Computed values

Task: estimate the r2SCAN result for a thin film exposing the (101) face of Fe<sub>2</sub>Co<sub>2</sub>Pd (~11 Å thick, indexed on the ordered crystal's axes).
Answer: net magnetic moment μ 1.96 μ_B/atom

Task: estimate the GAM result for trigonal BaCaAg<sub>2</sub>Zn<sub>2</sub> (11-20) [P-3m1] (4.7-Å-thick slab) (remark: doubtful).
Answer: DOS within ~0.2 eV of E<sub>F</sub> 0.808 states/eV per atom

Q: What does r2SCAN give for rhombohedral BaSrBi<sub>2</sub>NiTe<sub>2</sub>O<sub>12</sub> [R3]?
A: The formation enthalpy is -1.75 eV/atom.

Task: estimate the PBEsol result for rhombohedral Ir<sub>4</sub>Rh (10-11) [R-3m] (7.0-Å-thick slab).
Answer: DOS within ~0.2 eV of E<sub>F</sub> 1.341 states/eV per atom